DFT results

At the B2GP-PLYP-D3(BJ)//ωB97X-D3(BJ) level, the gas-phase dissociative ionization e⁻ + GaMeCl2 → GaCl2⁺ + CH3 + 2 e⁻ (remark: not checked against measurements) shows a thermodynamic threshold (T = 0 K) of 11.28 eV.
At the ωB97M-V//ωB97X-D3(BJ) level, dissociative ionization of gas-phase BCl2I by electron impact to give BCl2⁺ + I + 2e⁻ (remark: not checked against measurements) shows a thermodynamic threshold (T = 0 K) of 10.61 eV.
According to r²SCAN-D4//ωB97X-D3(BJ), the gas-phase dissociative electron attachment e⁻ + GeMe2I → GeMe2⁻ + I (remark: not checked against measurements) has a thermodynamic threshold (T = 0 K) of 1.45 eV.
According to r²SCAN-D4//ωB97X-D3(BJ), the fragmentation of an isolated CF3CO molecule into CF3⁻ and CO upon electron attachment (parent molecule: trifluoroacetyl radical) (remark: not checked against measurements) has a thermodynamic threshold (T = 0 K) of -1.07 eV.
At the r²SCAN-D4//ωB97X-D3(BJ) level, the gas-phase electron-impact dissociative ionization LuH3 + e⁻ → H⁺ + LuH2 + 2e⁻ (remark: not checked against measurements) shows a thermodynamic threshold (T = 0 K) of 16.57 eV.
According to PBE0-D3(BJ)//ωB97X-D3(BJ), the gas-phase ion-pair formation e⁻ + GeH2(SMe2) → GeH(SMe2)⁺ + H⁻ + e⁻ (remark: not checked against measurements) has a thermodynamic threshold (T = 0 K) of 8.53 eV.
At the r²SCAN-D4//ωB97X-D3(BJ) level, the dissociative attachment process e + IrF2Cl → Cl⁻ + IrF2 in the gas phase (remark: not checked against measurements) shows a thermodynamic threshold (T = 0 K) of -0.53 eV.
According to CCSD(T)//ωB97X-D3(BJ), I⁻ formation from gaseous C2H5I by electron-induced ion-pair dissociation, leaving C2H5⁺ (parent molecule: iodoethane) (remark: not checked against measurements) has a thermodynamic threshold (T = 0 K) of 7.46 eV.